Relaxed structures from a DFT study of interstitial N at the Frank partial of vacancy type in Si (Fd-3m)

They can include metastable forms and reference structures, such as a clean host or a free molecule. Learned potentials proposed many of the starting structures, and made any amorphous part.

The defect in the dipole's cell (NSi616, charge -3), relaxed in r2SCAN:
617
Lattice="21.269 -20.057 -2.2998 19.0102 20.057 1.6686 0 0 15.3992" pbc="T T T"
Si 34.053 -3.634 -0.561
Si 36.287 -2.771 -0.572
Si 36.329 -0.38 -0.582
Si 31.87 -7.026 -0.506
Si 34.044 -6.023 -0.546
Si 29.627 -3.198 -0.467
Si 23.047 -11.039 -0.354
Si 29.733 -10.602 -0.429
Si 25.278 -10.174 -0.387
Si 25.316 -7.816 -0.396
Si 20.755 -7.3 -0.359
Si 27.506 -6.819 -0.435
Si 20.744 -4.993 -0.369
Si 27.539 -4.45 -0.433
Si 22.946 -4.22 -0.39
Si 22.763 -1.939 -0.392
Si 18.609 -1.135 -0.391
Si 24.869 -1.117 -0.429
Si 18.448 -17.274 -0.293
Si 20.718 -16.524 -0.312
Si 20.752 -14.174 -0.316
Si 23.009 -13.391 -0.343
Si 16.201 -13.317 -0.27
Si 16.215 -10.956 -0.272
Si 18.497 -10.339 -0.313
Si 18.514 -8.02 -0.331
Si 14.028 -6.882 -0.281
Si 14.043 -4.548 -0.326
Si 16.35 -4.167 -0.348
Si 29.693 -0.771 -0.27
Si 11.768 -9.719 -0.17
Si 11.739 -7.332 -0.145
Si 7.362 -6.061 -0.064
Si 7.395 -3.645 -0.023
Si 9.663 -2.893 -0.032
Si 2.822 -0.386 0.071
Si 0.578 0.392 0.058
Si 7.308 0.431 0.148
Si 9.543 -0.356 0.253
Si 27.837 -0.124 1.119
Si 13.18 -1.37 1.267
Si 37.483 0.401 1.347
Si 30.747 -6.316 1.447
Si 32.952 -2.873 1.391
Si 15.458 -1.133 1.418
Si 33.142 -0.449 1.355
Si 39.723 -0.374 1.353
Si 30.978 0.359 1.385
Si 30.67 2.902 1.445
Si 32.919 3.666 1.418
Si 32.94 6.081 1.446
Si 26.42 -10.891 1.537
Si 28.595 -9.883 1.502
Si 28.641 -7.494 1.495
Si 24.143 -7.162 1.534
Si 24.132 -4.84 1.531
Si 26.321 -3.92 1.489
Si 30.767 -3.899 1.453
Si 19.653 -1.916 1.533
Si 26.087 -1.64 1.459
Si 15.418 1.133 1.52
Si 28.559 7.355 1.527
Si 28.527 9.74 1.548
Si 21.868 -17.287 1.611
Si 24.124 -16.496 1.595
Si 17.335 -14.118 1.65
Si 24.153 -14.134 1.581
Si 19.61 -13.422 1.616
Si 26.379 -13.267 1.553
Si 19.64 -11.084 1.608
Si 21.895 -10.324 1.576
Si 21.915 -7.993 1.563
Si 15.124 -7.747 1.639
Si 17.415 -7.237 1.598
Si 17.436 -4.938 1.576
Si 19.658 -4.223 1.562
Si 12.97 -3.657 1.597
Si 21.809 -1.153 1.564
Si 21.739 1.149 1.632
Si 17.527 1.954 1.583
Si 23.957 4.174 1.629
Si 26.27 6.897 1.62
Si 21.779 8.036 1.647
Si 24.08 10.977 1.628
Si 24.097 13.337 1.644
Si 12.851 -10.643 1.738
Si 15.125 -10.09 1.66
Si 23.897 1.897 1.677
Si 17.342 4.235 1.669
Si 12.75 4.438 1.739
Si 26.261 4.561 1.656
Si 19.547 5.007 1.651
Si 19.536 7.315 1.672
Si 14.972 7.826 1.719
Si 15.015 10.186 1.733
Si 21.797 10.356 1.657
Si 17.243 11.055 1.7
Si 17.281 13.407 1.711
Si 19.536 14.191 1.685
Si 19.569 16.54 1.7
Si 21.84 17.289 1.685
Si 8.419 -7.002 1.846
Si 10.665 -6.375 1.805
Si 10.666 -3.957 1.849
Si 12.786 6.816 1.764
Si 10.564 10.626 1.796
Si 3.979 -3.554 1.933
Si 6.249 -2.811 1.919
Si 10.682 3.144 1.941
Si 6.249 6.04 1.925
Si 8.419 7.051 1.892
Si 6.194 -0.399 2.049
Si 3.959 0.4 2.007
Si 3.996 2.791 1.968
Si 6.227 3.649 1.952
Si 10.552 0.676 2.233
N 28.322 0.323 2.754
Si 12.596 -0.124 3.132
Si 29.806 -0.502 3.232
Si 34.055 -6.035 3.311
Si 34.083 -3.646 3.311
Si 29.589 -3.059 3.333
Si 36.311 -2.775 3.286
Si 36.396 -0.384 3.293
Si 34.184 0.416 3.288
Si 34.056 2.83 3.338
Si 36.32 3.576 3.313
Si 29.733 -10.607 3.421
Si 31.89 -7.057 3.353
Si 27.503 -6.786 3.424
Si 27.531 -4.4 3.424
Si 16.467 -1.896 3.357
Si 18.614 -1.135 3.44
Si 14.197 1.592 3.433
Si 29.676 3.976 3.391
Si 29.647 6.393 3.423
Si 31.887 7.028 3.386
Si 20.724 -16.521 3.543
Si 20.756 -14.172 3.538
Si 23.011 -13.388 3.51
Si 23.05 -11.036 3.498
Si 18.5 -10.335 3.538
Si 25.28 -10.167 3.466
Si 18.52 -8.015 3.52
Si 25.317 -7.806 3.458
Si 20.763 -7.293 3.494
Si 20.757 -4.983 3.485
Si 14.045 -4.548 3.523
Si 16.352 -4.166 3.499
Si 22.965 -4.214 3.468
Si 22.868 -1.925 3.478
Si 25.015 -1.14 3.476
Si 18.554 1.166 3.498
Si 20.703 1.93 3.541
Si 22.872 4.951 3.55
Si 25.178 7.769 3.542
Si 25.175 10.114 3.543
Si 27.449 10.668 3.486
Si 18.455 -17.269 3.567
Si 16.202 -13.313 3.583
Si 16.217 -10.952 3.58
Si 14.029 -6.882 3.568
Si 25.037 1.117 3.552
Si 27.379 3.619 3.555
Si 13.949 3.88 3.637
Si 20.65 4.238 3.565
Si 16.14 4.833 3.603
Si 16.138 7.162 3.633
Si 22.887 7.252 3.562
Si 18.368 8.004 3.601
Si 18.393 10.337 3.617
Si 20.649 11.102 3.586
Si 20.682 13.44 3.602
Si 22.959 14.142 3.575
Si 16.14 14.153 3.643
Si 16.166 16.514 3.646
Si 18.422 17.307 3.631
Si 11.769 -9.717 3.68
Si 11.739 -7.33 3.705
Si 11.649 7.513 3.703
Si 11.703 9.9 3.711
Si 13.876 10.909 3.667
Si 13.916 13.283 3.672
Si 7.362 -6.058 3.786
Si 7.394 -3.643 3.826
Si 9.662 -2.893 3.817
Si 9.558 6.315 3.815
Si 2.829 -0.385 3.927
Si 0.588 0.394 3.917
Si 27.358 1.282 3.852
Si 7.36 2.862 3.88
Si 9.533 3.89 3.861
Si 7.304 0.431 3.999
Si 9.54 -0.356 4.103
Si 13.184 -1.371 5.113
Si 30.748 -3.871 5.231
Si 32.934 -2.854 5.227
Si 33.042 -0.419 5.172
Si 39.735 -0.376 5.216
Si 30.831 0.404 5.174
Si 37.502 0.405 5.225
Si 28.594 -9.882 5.348
Si 28.641 -7.493 5.339
Si 30.738 -6.3 5.264
Si 15.464 -1.133 5.26
Si 30.653 2.931 5.313
Si 32.918 3.67 5.282
Si 32.939 6.085 5.3
Si 24.123 -16.496 5.447
Si 24.153 -14.135 5.433
Si 26.379 -13.268 5.403
Si 26.42 -10.892 5.387
Si 21.896 -10.319 5.427
Si 21.92 -7.985 5.417
Si 17.412 -7.239 5.447
Si 24.15 -7.145 5.39
Si 17.433 -4.94 5.425
Si 24.148 -4.816 5.393
Si 19.655 -4.224 5.409
Si 26.341 -3.873 5.38
Si 12.971 -3.657 5.446
Si 19.648 -1.917 5.363
Si 21.803 -1.157 5.39
Si 15.409 1.133 5.354
Si 21.776 1.145 5.439
Si 17.514 1.956 5.403
Si 26.277 6.886 5.449
Si 28.566 7.347 5.365
Si 28.53 9.736 5.392
Si 21.867 -17.289 5.467
Si 17.329 -14.121 5.503
Si 19.607 -13.422 5.468
Si 19.64 -11.083 5.459
Si 15.12 -10.094 5.512
Si 15.12 -7.75 5.489
Si 26.134 -1.577 5.478
Si 23.952 1.881 5.46
Si 17.339 4.236 5.511
Si 23.967 4.162 5.456
Si 26.273 4.543 5.458
Si 19.543 5.01 5.488
Si 19.533 7.318 5.515
Si 21.775 8.041 5.485
Si 21.795 10.36 5.501
Si 24.076 10.986 5.468
Si 17.244 11.056 5.55
Si 24.095 13.344 5.489
Si 19.538 14.192 5.535
Si 21.841 17.29 5.537
Si 12.845 -10.648 5.589
Si 12.75 4.439 5.588
Si 12.787 6.817 5.613
Si 14.972 7.827 5.568
Si 15.016 10.186 5.584
Si 17.283 13.407 5.562
Si 19.57 16.541 5.551
Si 8.42 -7.003 5.693
Si 10.665 -6.373 5.655
Si 10.666 -3.956 5.699
Si 8.417 7.048 5.742
Si 10.571 10.605 5.652
Si 3.979 -3.555 5.785
Si 6.249 -2.811 5.77
Si 3.995 2.789 5.82
Si 10.683 3.144 5.79
Si 6.226 3.647 5.803
Si 6.248 6.038 5.776
Si 6.196 -0.399 5.903
Si 27.75 0.116 5.912
Si 3.961 0.399 5.864
Si 10.554 0.676 6.082
Si 29.745 -0.664 6.965
Si 12.601 -0.122 6.978
Si 36.295 -2.775 7.133
Si 36.343 -0.383 7.133
Si 34.109 0.41 7.129
Si 31.877 -7.036 7.186
Si 34.047 -6.026 7.155
Si 34.061 -3.635 7.155
Si 29.618 -3.139 7.164
Si 16.471 -1.897 7.2
Si 34.042 2.826 7.198
Si 36.311 3.573 7.168
Si 31.875 7.021 7.24
Si 23.046 -11.039 7.348
Si 29.734 -10.603 7.267
Si 25.277 -10.17 7.316
Si 25.317 -7.81 7.309
Si 20.752 -7.301 7.344
Si 27.507 -6.804 7.277
Si 20.743 -4.994 7.335
Si 27.538 -4.426 7.288
Si 16.35 -4.167 7.348
Si 22.945 -4.22 7.322
Si 22.763 -1.939 7.343
Si 18.619 -1.136 7.281
Si 18.534 1.166 7.311
Si 14.205 1.593 7.279
Si 20.677 1.933 7.327
Si 29.627 3.981 7.256
Si 29.628 6.397 7.279
Si 27.449 10.667 7.331
Si 18.438 -17.277 7.421
Si 20.712 -16.526 7.394
Si 20.749 -14.176 7.389
Si 23.006 -13.391 7.36
Si 16.187 -13.325 7.435
Si 16.208 -10.963 7.43
Si 18.491 -10.343 7.388
Si 18.511 -8.024 7.37
Si 14.028 -6.883 7.419
Si 14.043 -4.548 7.373
Si 24.869 -1.115 7.365
Si 27.315 3.684 7.409
Si 20.643 4.241 7.399
Si 16.142 4.831 7.45
Si 22.863 4.955 7.374
Si 22.882 7.256 7.395
Si 25.169 7.784 7.361
Si 18.369 8.003 7.448
Si 25.17 10.124 7.377
Si 20.65 11.101 7.435
Si 22.959 14.141 7.425
Si 11.765 -9.72 7.531
Si 24.825 1.152 7.473
Si 13.95 3.88 7.485
Si 16.139 7.161 7.481
Si 18.394 10.337 7.466
Si 13.879 10.904 7.521
Si 13.922 13.277 7.529
Si 20.682 13.44 7.453
Si 16.145 14.149 7.497
Si 16.174 16.51 7.507
Si 18.429 17.305 7.487
Si 11.738 -7.332 7.554
Si 7.362 -6.061 7.635
Si 11.652 7.506 7.556
Si 11.709 9.89 7.566
Si 7.395 -3.645 7.676
Si 9.663 -2.893 7.667
Si 27.095 1.395 7.714
Si 7.363 2.862 7.73
Si 9.535 3.889 7.711
Si 9.559 6.313 7.664
Si 2.828 -0.388 7.783
Si 0.585 0.392 7.78
Si 7.311 0.43 7.851
Si 9.546 -0.356 7.955
Si 13.184 -1.368 8.96
Si 32.96 -0.414 9.024
Si 30.713 0.36 8.961
Si 30.738 -6.307 9.116
Si 30.751 -3.882 9.098
Si 32.922 -2.85 9.081
Si 15.463 -1.132 9.104
Si 39.698 -0.376 9.064
Si 37.444 0.397 9.079
Si 32.882 3.649 9.136
Si 26.42 -10.893 9.236
Si 28.596 -9.889 9.198
Si 28.643 -7.501 9.192
Si 24.145 -7.146 9.238
Si 24.139 -4.816 9.24
Si 26.327 -3.862 9.221
Si 19.612 -1.923 9.227
Si 15.422 1.134 9.2
Si 17.531 1.955 9.246
Si 30.607 2.906 9.155
Si 32.921 6.068 9.152
Si 28.548 7.354 9.219
Si 28.525 9.74 9.243
Si 21.867 -17.289 9.312
Si 24.123 -16.496 9.294
Si 24.153 -14.134 9.281
Si 19.596 -13.429 9.317
Si 26.379 -13.268 9.252
Si 19.633 -11.089 9.308
Si 21.891 -10.323 9.276
Si 21.915 -7.988 9.265
Si 15.114 -7.757 9.339
Si 17.405 -7.245 9.298
Si 17.425 -4.946 9.275
Si 19.644 -4.23 9.261
Si 12.971 -3.655 9.295
Si 26.052 -1.571 9.305
Si 21.755 -1.151 9.266
Si 21.604 1.148 9.282
Si 23.718 1.936 9.309
Si 23.917 4.202 9.309
Si 26.214 4.63 9.285
Si 19.545 5.008 9.334
Si 26.245 6.947 9.285
Si 21.777 8.037 9.331
Si 21.796 10.356 9.349
Si 24.078 10.98 9.316
Si 24.096 13.34 9.338
Si 17.315 -14.135 9.353
Si 12.838 -10.658 9.44
Si 15.112 -10.102 9.362
Si 17.341 4.234 9.358
Si 12.755 4.434 9.441
Si 19.535 7.315 9.362
Si 14.976 7.823 9.421
Si 15.018 10.183 9.437
Si 17.246 11.052 9.402
Si 17.284 13.405 9.417
Si 19.539 14.189 9.388
Si 19.57 16.538 9.408
Si 21.842 17.287 9.39
Si 8.42 -7.003 9.544
Si 10.665 -6.374 9.504
Si 10.667 -3.956 9.548
Si 12.79 6.812 9.466
Si 10.567 10.618 9.492
Si 3.982 -3.56 9.636
Si 6.251 -2.813 9.62
Si 10.686 3.142 9.64
Si 6.25 6.04 9.625
Si 8.419 7.05 9.59
Si 27.656 0.126 9.655
Si 3.966 0.398 9.713
Si 3.998 2.789 9.67
Si 6.228 3.648 9.652
Si 6.2 -0.401 9.752
Si 10.564 0.675 9.935
Si 29.621 -0.677 10.791
Si 12.614 -0.12 10.832
Si 31.873 -7.033 11.044
Si 34.039 -6.017 11.008
Si 34.042 -3.623 11.02
Si 29.58 -3.138 11.008
Si 36.275 -2.77 10.987
Si 36.257 -0.379 10.989
Si 33.982 0.383 11.033
Si 36.28 3.558 11.018
Si 29.736 -10.61 11.116
Si 27.501 -6.807 11.123
Si 27.524 -4.431 11.126
Si 16.446 -1.899 11.055
Si 18.586 -1.133 11.138
Si 14.225 1.591 11.133
Si 34.003 2.798 11.052
Si 29.582 3.967 11.105
Si 29.611 6.385 11.125
Si 31.859 7.008 11.09
Si 20.714 -16.525 11.237
Si 20.75 -14.175 11.235
Si 23.007 -13.39 11.208
Si 23.047 -11.038 11.196
Si 18.484 -10.351 11.237
Si 25.277 -10.171 11.165
Si 18.506 -8.03 11.22
Si 25.314 -7.811 11.157
Si 20.748 -7.306 11.194
Si 20.738 -4.998 11.185
Si 14.039 -4.551 11.222
Si 16.344 -4.169 11.198
Si 22.941 -4.224 11.173
Si 22.754 -1.944 11.2
Si 24.857 -1.112 11.227
Si 24.632 1.149 11.241
Si 18.499 1.168 11.188
Si 20.632 1.942 11.221
Si 27.258 3.773 11.2
Si 22.846 4.973 11.243
Si 25.161 7.792 11.229
Si 25.168 10.129 11.236
Si 27.447 10.667 11.184
Si 18.442 -17.277 11.258
Si 16.169 -13.342 11.282
Si 16.199 -10.975 11.279
Si 14.024 -6.885 11.268
Si 26.843 1.531 11.3
Si 13.957 3.876 11.337
Si 20.629 4.248 11.259
Si 16.149 4.826 11.302
Si 16.144 7.156 11.333
Si 22.873 7.269 11.257
Si 18.375 7.996 11.301
Si 18.397 10.331 11.318
Si 20.654 11.094 11.287
Si 20.685 13.434 11.304
Si 22.962 14.135 11.277
Si 16.137 14.152 11.346
Si 18.416 17.305 11.337
Si 11.763 -9.721 11.379
Si 11.735 -7.333 11.404
Si 11.652 7.513 11.403
Si 11.703 9.901 11.411
Si 13.876 10.91 11.369
Si 13.912 13.285 11.378
Si 16.158 16.515 11.36
Si 7.363 -6.061 11.486
Si 7.397 -3.646 11.526
Si 9.665 -2.893 11.517
Si 9.56 6.314 11.512
Si 2.824 -0.389 11.625
Si 0.58 0.391 11.615
Si 7.364 2.862 11.579
Si 9.537 3.889 11.559
Si 7.313 0.43 11.699
Si 9.548 -0.356 11.804
Si 13.186 -1.367 12.818
Si 32.9 -2.812 12.939
Si 32.731 -0.376 12.936
Si 39.703 -0.377 12.896
Si 37.454 0.396 12.894
Si 28.598 -9.892 13.045
Si 28.643 -7.507 13.035
Si 30.727 -6.291 12.969
Si 30.739 -3.86 12.952
Si 15.465 -1.134 12.97
Si 30.096 0.345 12.979
Si 30.508 2.878 13.023
Si 32.827 3.603 12.984
Si 32.9 6.037 13
Si 24.123 -16.497 13.142
Si 24.153 -14.135 13.129
Si 26.38 -13.27 13.1
Si 26.42 -10.895 13.084
Si 21.898 -10.314 13.125
Si 21.925 -7.978 13.113
Si 17.405 -7.245 13.146
Si 24.158 -7.126 13.086
Si 17.422 -4.947 13.125
Si 24.166 -4.788 13.086
Si 19.64 -4.23 13.11
Si 26.36 -3.803 13.061
Si 12.971 -3.655 13.147
Si 19.589 -1.924 13.074
Si 26.195 -1.474 13.093
Si 21.724 -1.149 13.104
Si 27.668 0.451 13.143
Si 15.421 1.132 13.07
Si 17.529 1.954 13.132
Si 26.247 6.934 13.15
Si 28.549 7.347 13.073
Si 28.524 9.734 13.094
Si 21.866 -17.289 13.158
Si 17.324 -14.129 13.195
Si 19.603 -13.424 13.163
Si 19.64 -11.083 13.156
Si 15.115 -10.099 13.21
Si 15.115 -7.755 13.187
Si 21.615 1.153 13.157
Si 23.736 1.932 13.186
Si 17.342 4.234 13.218
Si 23.921 4.199 13.165
Si 26.222 4.613 13.158
Si 19.545 5.006 13.2
Si 19.536 7.314 13.222
Si 21.778 8.037 13.197
Si 21.797 10.356 13.207
Si 24.08 10.977 13.178
Si 24.098 13.337 13.194
Si 19.538 14.187 13.235
Si 21.84 17.285 13.237
Si 12.842 -10.653 13.287
Si 12.755 4.436 13.289
Si 12.789 6.816 13.313
Si 14.977 7.823 13.269
Si 15.017 10.183 13.284
Si 10.565 10.62 13.345
Si 17.246 11.051 13.25
Si 17.282 13.403 13.263
Si 19.568 16.537 13.253
Si 8.42 -7.004 13.395
Si 10.665 -6.374 13.355
Si 10.667 -3.956 13.399
Si 8.42 7.046 13.439
Si 3.981 -3.558 13.484
Si 6.25 -2.812 13.468
Si 3.997 2.789 13.517
Si 10.685 3.145 13.49
Si 6.228 3.647 13.501
Si 6.25 6.038 13.473
Si 6.198 -0.4 13.598
Si 3.963 0.398 13.557
Si 10.558 0.677 13.784
Si 12.603 -0.121 14.685
Si 34.083 0.383 14.767
Si 16.463 -1.897 14.917
Si 34.031 2.8 14.878
Si 36.298 3.563 14.855
Si 31.869 7.016 14.936
Si 14.21 1.592 14.99
Si 29.61 3.985 14.968
Si 29.623 6.396 14.988
Si 27.449 10.665 15.035
Si 24.746 1.149 15.088
Si 18.536 1.167 15.063
Si 26.981 1.495 15.088
Si 20.68 1.934 15.114
Si 27.293 3.759 15.091
Si 20.644 4.241 15.12
Si 22.865 4.956 15.11
Si 22.883 7.256 15.117
Si 25.173 7.771 15.099
Si 25.173 10.114 15.096
Si 20.652 11.098 15.139
Si 22.961 14.137 15.127
Si 13.952 3.879 15.189
Si 16.144 4.829 15.156
Si 16.141 7.159 15.185
Si 18.372 8 15.154
Si 18.395 10.334 15.168
Si 13.875 10.909 15.216
Si 13.911 13.283 15.222
Si 20.683 13.437 15.154
Si 16.137 14.151 15.192
Si 16.16 16.513 15.2
Si 18.417 17.304 15.181
Si 11.65 7.514 15.253
Si 11.701 9.902 15.262
Si 7.363 2.863 15.429
Si 9.535 3.891 15.41
Si 9.559 6.316 15.364
